Simulation summary

Formula	Symmetry	Case	Method	Remark	Result
amorphous In2O3	-	O atom (bonded to 3 In at 2.07 to 2.15 Å), defect-free, quenched sample 4	HSE06 on r2SCAN geometries	such values missed their lab check; a learned potential made the glass	¹⁷O QCC (C_Q) 5.15 MHz
SiH3CH3 adsorbed on Mo(110)	-	-	rev-vdW-DF2	some starts fell apart, so it may be short-lived	d_min(Si–Mo), adsorbate Si to surface Mo 2.58 Å; d_min(H–Mo), adsorbate H to surface Mo 1.82 Å; longest carbon-hydrogen bond length in the adsorbate 1.13 Å; C-Si bond length of the adsorbed species 1.92 Å; longest silicon-hydrogen bond length in the adsorbate 1.75 Å
C₂H₂ on the 0.25 ML hcp-O (2×2) precovered Ru(0001) surface	-	undissociated, 0.99 molecules/nm²	r2SCAN+rVV10	-	work function change upon adsorption -0.32 eV
gas-phase dissociative electron attachment e⁻ + Mg(OH)(OtBu) → Mg(OtBu)⁻ + OH	-	-	PBE0-D3(BJ)//ωB97X-D3(BJ)	not checked against measurements	reaction threshold energy from thermochemistry at 0 K 3.15 eV
a-InGaZnO (In:Ga:Zn = 4:1:1)	-	O atom (neighbours Zn at 1.97 Å (which has 4 O), In at 2.17 Å (5 O), In at 2.25 Å (6 O), In at 2.33 Å (6 O)), quenched, defect-free, sample ID 1	DFT-r2SCAN	not checked against measurements; a learned potential made the glass	initial-state chemical shift of the O 1s binding energy from its mean in the defect-free film -0.01 eV
gas-phase reaction SeBr2 + H2O → SeBr(OH) + HBr	-	-	CCSD(T)//PBE0-D3(BJ)	not checked against measurements; the barrier from the reactants' complex may be much higher	ΔH‡ (298 K), one step, relative to separated reactants 100.8 kJ/mol
alpha-quartz SiO2	P3221	Ag on Si's site, in its lowest form at each charge	DFT-HSE06	depends on the cell's size; not checked against measurements	pressure derivative of the (0/-1) level position above the valence-band maximum 91 meV/GPa; shift per unit pressure of the (0/-1) trap depth measured from the conduction band edge, EC − ET 14 meV/GPa
bare α-Al2O3(0001)	-	ordered monolayer of the alcohol C10H5F17O (R-OH → RO* + H*, R = 1H,1H,2H,2H-perfluorodecyl, H* on a surface anion), 2.04 molecules per nm², 2 per cell	r2SCAN+rVV10 on rev-vdW-DF2 geometries	this kind of calculation missed its lab check; such changes were mostly too negative; a surface atom has sunk, which raises the work function, and another form may be as low	WF shift vs. uncoated substrate (flat-band vacuum-level step) 0.26 eV
adsorbed CH₃C(CH₃)NH on silicon-terminated MoSi₂(101̄1) (hexagonal polymorph)	-	-	r2SCAN+rVV10//rev-vdW-DF2	the same calculation in rev-vdW-DF2 missed its lab check on binding energies	harmonic Gibbs free energy of adsorption at 10 Pa and 200 °C -0.64 eV; harmonic Gibbs free energy of adsorption at 10 Pa and 300 °C -0.34 eV; harmonic Gibbs free energy of adsorption at 10 Pa and 400 °C -0.04 eV
unsupported (010) nanosheet comprising 5 cationic layers of orthorhombic Pca21-ZrO₂	-	polar along c, both faces bare	one-shot HSE06 on r2SCAN+rVV10 orbitals and geometries	this method missed its lab check; it may have no barrier to the lower form; only metastable; the k-mesh can miss a band edge	ionization energy from the bulk VBM at the surface with the higher vacuum level 8.43 eV; bulk-based ionization potential (IP) of the surface with lower E_vac 8.38 eV
substitutional Ag on one Si site 3.0 Å below the Si-terminated NiSi₂(111) surface	-	-	rev-vdW-DF2	this method missed its lab check on pure metals	substitutional formation energy E_form (Ag supplied by solid silver, Si removed to solid silicon) 0.59 eV; energy change on moving the impurity to this site from an equivalent site 4.6 Å below the surface 0.06 eV
ordered Hf₀.₅Zr₀.₅O₂	Pc, no. 7	pair made of an O interstitial and a H interstitial defect (Oᵢ–Hᵢ), polar orthorhombic phase, Hf and Zr in alternate (001) planes, charge +1, at a 3-fold site of O, C1 symmetry, local vibrational mode: the highest of 4, mainly a stretch of O-H	DFT-r2SCAN	-	change in harmonic wavenumber upon deuteration at the defect's H site -987.6 1/cm; harmonic isotopic frequency ratio ω_H/ωD (D substituted for the H atom of the defect) 1.375; ¹⁶O → ¹⁸O isotope shift of the harmonic frequency for an O atom 0.97 Å from the defect H atom -11.4 1/cm
gaseous SiS2	-	name: silicon disulfide	ωB97M-V//ωB97X-D3(BJ)	-	S 3p contribution to the hole orbital after ionisation without geometry relaxation 97 %; rms radius of the orbital vacated by ionization without geometry relaxation 2.1 Å
scandium trialuminide	Pm3̄m, no. 221	Ru diffusion by exchange with a vacancy, substitutional on the Al site, paired with V_Al	DFT-r2SCAN	not checked against measurements	solute–vacancy binding energy (positive = attractive) -0.02 eV
reaction Mo((CH3)3CN)(N(CH3)2)* → Mo((CH3)3CN)* + N(CH3)2* on Si-terminated Mo5Si3(110)	-	-	harmonic transition-state theory on r2SCAN+rVV10//rev-vdW-DF2	the same calculation in rev-vdW-DF2 missed its lab check on barriers; the barrier may be too low, as DFT didn't follow the whole path	log10 of the reverse rate coefficient in s⁻¹ per surface site at 300 °C, for unit coverages of the reacting species 4.4
CF2 adsorbed on bare rutile SnO2(110)	-	coverage 0.78 per nm², intact	rev-vdW-DF2//r2SCAN+rVV10	not checked against measurements; electrons probably enter the slab's conduction band, so it's sensitive to the cell and method; a lower structure may have been missed; depends on the slab's thickness; a bond of the surface opens	adsorbate binding energy Eb (more negative = stronger binding) -3.24 eV
N/Ti-terminated TiN(100) with adsorbed cyclo-CH₂CH₂CH₂CH₂CH₂CH	-	-	rev-vdW-DF2	this method missed its lab check	formation energy relative to CH₄(g) and H₂(g) 4.17 eV
gas-phase dissociation AsCl2(NEt2) → AsCl(NEt2) + Cl	-	-	PBE0-D3(BJ)//ωB97X-D3(BJ)	not checked against measurements	D_0 3.30 eV
4H-silicon carbide	-	substitutional Cd on the C site (Cd_{C}), Wyckoff position 2b, coordinated by 4 Si at an average distance of 1.88 Å, chemical potentials referenced to the elemental phases (Δμi = 0)	DFT-HSE06	not checked against measurements	formation energy E_f of the defect with charge 0 for a Fermi level at the top of the valence band 10.13 eV; formation energy E_f of the defect with charge -1 for a Fermi level at the top of the valence band 12.73 eV; formation energy E_f of the defect with charge -2 for a Fermi level at the top of the valence band 15.74 eV
yttrium iridium silicide (YIrSi₃)	I4mm, no. 107	structure optimized with r2SCAN	PBEsol + Boltzmann transport with a constant mean free path	the same calculation in r2SCAN missed its lab check	apparent carrier density 1/(e·abs(⟨RH⟩)) at 295 K 7.68 ×10²² cm⁻³; Hall mobility per nanometre of carrier mean free path (T = 295 K) 0.402 cm²/Vs
bare C54-TiSi2(001)	-	Cl atom (bonded to Si; Cl-Si 2.09 Å) of intact adsorbed Si2Cl6, coverage 0.64 per nm²	RPBE ΔSCF on r2SCAN+rVV10 geometries	its lab check passed, but had no case like this; the thin slab distorts; the surface is metastable, as it has a lower form; partly dissociated, with a bond stretched by over 18%; at best metastable, as a reacted form is lower; a bond of the surface opens	Fermi-referenced Cl 2p3/2 XPS binding energy calibrated to a single measured peak 199.06 eV
H interstitial in amorphous In-Ga-Zn-O (In:Ga:Zn = 1:3:2)	-	number of atoms: 168, sample index: 2, Fermi level: CBM, reference: ½H₂	DFT-r2SCAN	a learned potential made the glass; not checked against measurements; the trap may ionise in a larger cell; includes a lasting rearrangement of the glass	lowest formation energy over all sites for a hydroxyl next to two trapped electrons at charge -1 0.46 eV
gas-phase dissociation AlCl2(OPh) → AlCl2 + OPh	-	-	PBE0-D3(BJ)//ωB97X-D3(BJ)	not checked against measurements	D_0 3.87 eV
zirconium mononitride	Fm3̄m, no. 225	Co dissolved, Δμi ≤ 0 and vacancy E_f ≥ 0 as the only bounds on the rich limits, no limits from other compounds	PBEsol on r2SCAN geometries	not checked against measurements	Zr-rich equilibrium activation enthalpy of interstitial diffusion, with its most stable site as the zero of energy 4.26 eV; N-rich equilibrium activation enthalpy of interstitial diffusion, with its most stable site as the zero of energy 5.06 eV